First-principles data

formula  space group  functional  formation energy [eV/atom]
ordered AlP$_{0.2}$Sb$_{0.8}$  Imm2  WC  -0.2